crystal	space group	system	functional	remark	result
the aqueous conversion of [Ru(C3H2O4)2(H2O)2]²⁻ (octahedral, singlet, ligand bound by 4 carboxyl O) to [Ru(C3H2O4)2(H2O)3]²⁻ (octahedral, singlet, ligand bound by 3 carboxyl O)	-	balanced by liquid water; ligand, in any protonation state: malonate	LC-ωPBE-D3(BJ)/SMD//B3LYP-D4 with no outer waters	not checked against measurements	standard Gibbs free energy change at 25 °C 16.9 kJ/mol
alpha-As2Te3	No. 12	Ni replacing As (Ni(As)), 4i site, CN = 6 (Te), d_avg = 2.88 Å, each μ equal to that of the pure element	DFT-HSE06	a hybrid suits this metal reservoir poorly; not checked against measurements	formation energy (EF = Eg/2) -0.71 eV; energetically most favorable charge state, Fermi level halfway between VBM and CBM -1 e; E_f(q = +1, EF = E_VBM) -0.49 eV; E_f(q = 0, EF = E_VBM) -0.46 eV; E_f(q = -1, EF = E_VBM) -0.34 eV
amorphous In-Ga-Zn oxide (In:Ga:Zn = 2:3:1)	-	In atom (bonded to 5 O and 1 H; to 5 O without the defect; 1.99 Å from the defect) at interstitial H (charge -1; as H on metal; nearest metals Ga at 1.9 Å, Ga at 2.0 Å, In at 2.0 Å, Zn at 2.6 Å and In at 3.3 Å)	DFT-r2SCAN	not checked against measurements; a learned potential made the glass; usually not the lowest form at this charge; without the cell's charged background, about 0.2 eV higher per unit of positive charge; with the core hole its sign may differ	In 1s binding energy shift without final-state effects, relative to the In average in the defect-free film 0.34 eV; In 1s BE shift (initial state only, same atom, defective minus pristine) 0.03 eV
reactant-complex minimum on the gas-phase potential energy surface for the oxidative addition NiCl2 + HBr → NiHBrCl2	-	spin multiplicity 3	ωB97X-D3(BJ)	-	interatomic distance R(Br-H) for the bond cleaved during the reaction 1.43 Å; MBO of the Br–H bond that breaks in the reaction 0.95; d(Ni–Br) for the bond formed by the reaction 2.53 Å; MBO of the Ni–Br bond that forms in the reaction 0.42; d(Ni–H) for the bond formed by the reaction 2.95 Å; MBO of the Ni–H bond that forms in the reaction 0.00
bare Si(100) p(2×2) surface with tilted dimers	-	F atom (bonded to C; one of 6 alike) of intact adsorbed hexafluorobutadiene, adsorbed at an areal density of 0.85/nm²	HSE06 ΔSCF on r2SCAN+rVV10 geometries	not checked against measurements	F 1s CLS relative to gas-phase C4F6 (F bonded to C, averaged over 6 atoms) -3.42 eV
gaseous TeOCl	-	name: chlorooxotellurium	binary-encounter-Bethe (BEB) theory on G0W0 levels//ωB97X-D3(BJ)	not checked against measurements	electron energy at which the ionization cross section peaks 70 eV
the reaction Ir(EtCp)(chd)* → Ir(chd)* + (EtCp)* on Ir(211) precovered with 7.7 NH per nm²	-	1.82 nm² cell, chd: 1,3-cyclohexadiene	r2SCAN+rVV10//rev-vdW-DF2	the same calculation in rev-vdW-DF2 missed its lab check on clean surfaces' barriers; it binds differently on the clean surface	TS energy shift, covered minus clean surface, gas-referenced 3.31 eV
dissociation of surface-bound SiI3N(C(CH3)(NCH3))(CH3) into surface-bound SiI2N(C(CH3)(NCH3))(CH3) and I on Sc/Si-terminated ScSi(010) (axes c < a < b)	-	-	optB88-vdW//rev-vdW-DF2	the same calculation in rev-vdW-DF2 missed its lab check; it probably has a faster way to split; no saddle, as the path falls straight to the products; a reactant or product has no intact minimum; further bonds break past the saddle	apparent activation energy along the proposed path, relative to the reactant in the gas phase -1.94 eV
gaseous Mg(OH)(acac)	-	name: (acetylacetonato)(hydroxo)magnesium	binary-encounter-Bethe (BEB) theory on Hartree-Fock orbitals with an ωB97M-V threshold	not checked against measurements	electron energy at which the ionization cross section peaks 84 eV
gas-phase reaction WCl5 + Si(NH2)(OSiH3)3 → W(NHSi(OSiH3)3)Cl4 + HCl	-	second reactant: a molecular model of an amino group on oxide; surface modeled: silicon oxynitride	ωB97X-D3(BJ)	-	activation entropy at 298 K and 1 bar relative to the separated reactants on the doublet surface -213.7 J/(mol K); ΔZPE‡ (doublet, relative to separated reactants) -6.3 kJ/mol
SiO2(101) (α-cristobalite, single SiOH: 4.9 nm⁻²)	-	C atom (in C10H24N3O3W; bonded to N and 3 C; one of 2 alike) of the adsorbed product of the step O-W(NtBu)2(NMe2)* + O3 → O-W(NtBu)2(NMeCH2-OOOH)* (earlier: W(NtBu)2(NMe2)2 binds at O-H and loses NMe2 as HNMe2), adsorbed at an areal density of 0.61/nm²	r2SCAN+rVV10	the product may have lower forms	bonded C–N distance 1.46 Å; internuclear distance of the carbon-carbon bond 1.53 Å; vertical distance above the highest heavy atom of the adsorbate-free surface 2.6 Å
gaseous NiCpH	-	name: (cyclopentadienyl)hydridonickel	binary-encounter-Bethe (BEB) theory on G0W0 levels//ωB97X-D3(BJ)	not checked against measurements	σ_ion (total, electron impact, 70 eV) 15.1 Å²; σ_ion (total, electron impact, 100 eV) 15.1 Å²; σ_ion (total, electron impact, 200 eV) 12.7 Å²; σ_ion (total, electron impact, 500 eV) 7.94 Å²; σ_ion (total, electron impact, 1000 eV) 4.98 Å²
gas-phase ion-pair formation e⁻ + TePh2 → TePh⁻ + Ph⁺ + e⁻	-	-	B2GP-PLYP-D3(BJ)//ωB97X-D3(BJ)	not checked against measurements	0 K thermochemical threshold energy 8.89 eV
Cl occupying the oxygen site in underdense a-InGaZnO4 (ρ = 5.24 g cm⁻³)	-	O site, originally CN = 3 with r(O–Ga) = 1.84, 1.84 Å and r(O–Zn) = 2.04 Å	DFT-HSE06	a learned potential made the glass; not checked against measurements; one site in one model	Fermi level, counted upwards from the conduction band minimum, at which the ion takes two electrons and parts into a neutral O vacancy and a distant ion (charge +1) 0.12 eV
zinc-blende ZnS	No. 216	vacancy on the S sublattice (V(S)), charge +2, atom: S with 4 Zn at 2.25 to 2.38 Å, 3.8 Å from the defect	DFT-r2SCAN	-	net Bader charge on S in the ground state -0.93 e; Δq_Bader(S) relative to the pristine bulk 0.01 e
transition state for the gas-phase protolysis reaction NbF5 + PH3 → Nb(PH2)F4 + HF	-	on the S = 0 spin surface	ωB97X-D3(BJ)	-	bond-breaking Nb···F distance 2.18 Å; Mayer bond order of the breaking Nb–F bond 0.41; bond-breaking H···P distance 1.69 Å; Mayer bond order of the breaking H–P bond 0.50; distance between the Nb and P atoms of the bond being made 2.60 Å; Mayer bond order of the forming Nb-P bond 0.82
HfO2	No. 29	Mg–N defect pair (Mg(Hf)–N(O)), charge +3, at a 3-fold site of O, C1 symmetry, local vibrational mode: the 3rd highest of 3	DFT-r2SCAN	its lab check passed, but had no case like this	harmonic wavenumber shift Δν for ¹⁵N-for-¹⁴N substitution at the defect's nitrogen atom -4.9 cm⁻¹
adsorbate-free hexagonal La2O3(0001)	-	surface O atom (bonded to 4 La; 1.0 Å below the adsorbate-free surface's top heavy atom) beside reacted Si2H6 (split into SiH3 (on O) and SiH3 (on La)), adsorbed at an areal density of 0.83/nm²	r2SCAN on r2SCAN+rVV10 geometries	other products may be lower; a little less sure, as it converged slowly	final-state partial charge on O from Bader analysis, including the charge of the core hole -0.85 e
hydroxylated monoclinic ZrO2(-111), with 4.5 bridging OH per nm²	-	band of the bend of OH bonded to Hf and two Zr (the higher in wavenumber of 2 such; one mode per cell) at the reacting site after the step O-HfCl3* + H2O → O-HfCl2(OH)* + HCl (earlier: HfCl4 binds at O-H and loses Cl as HCl), 1.3 nm² cell	rev-vdW-DF2	not checked against measurements; the product may have lower forms	out-of-plane IR intensity per cell 38 km/mol
hydroxylated bixbyite In2O3(111), with 3.4 bridging OH per nm²	-	reaction O-H* + GaCl3 → O-GaCl2* + HCl (first ligand exchange), 1.78 nm² cell	HSE06-D3(BJ)//r2SCAN+rVV10	not checked against measurements	adsorption energy before reaction (negative if bound) -2.82 eV
Al3V	No. 139	site-exchange disorder, D022 ordering, S = 0.00 on a scale where 1 is full order and 0 complete disorder, spin-polarized from parallel moments, frozen ions, averaged over all directions, 1/ρ = 1/ρ↑ + 1/ρ↓	PBEsol + Kubo-Greenwood	not checked against measurements; spin mixing could raise it; a cell changed shape, which a film might not allow	residual electrical resistivity 136 micro-ohm cm
single fluorine atom on the (100) face of tungsten	-	-	transition-state theory on RPBE	the same calculation in r2SCAN+rVV10 missed its lab check on barriers; the prefactor is assumed, and may be tenfold off	jump rate per path in the next-easiest direction after the easiest at 25 °C 1.4e+06 s⁻¹; jump rate per path in the next-easiest direction after the easiest at 100 °C 3.7e+07 s⁻¹; jump rate per path in the next-easiest direction after the easiest at 250 °C 1.7e+09 s⁻¹; jump rate per path in the next-easiest direction after the easiest at 400 °C 1.6e+10 s⁻¹
H-decorated V_O near the interface of Hf0.5Zr0.5O2/SiO2/Si(001)	-	0.1 Å into the amorphous SiO2 from interface 2, the first interface of SiO2 with Hf0.5Zr0.5O2	DFT-HSE06	one site in one model; not checked against measurements	H binding energy (positive if bound) relative to interstitial H 2.1 Å into amorphous SiO2, Fermi level at the VBM of Si 0.45 eV; H dissociation energy to an interstitial site 2.1 Å into a-SiO2, EF at the silicon midgap (positive if bound) 1.04 eV; binding energy of H relative to an interstitial H 2.1 Å into the amorphous SiO2, EF at the conduction-band minimum of Si (positive = bound) 0.79 eV
pristine Pt(111)	-	O atom (in OH; bonded to H, and to 2 Pt of the surface) of the adsorbed product of the step H2O → OH* + H* (H2O dissociates at a bond to H), adsorbed at an areal density of 0.94/nm²	PBEsol ΔSCF on r2SCAN+rVV10 geometries	the program warned about the relaxation's electronic state; the product may have lower forms	binding energy of the O 1s photoemission line (zero at the Fermi level, calibrated using one measured line) 530.56 eV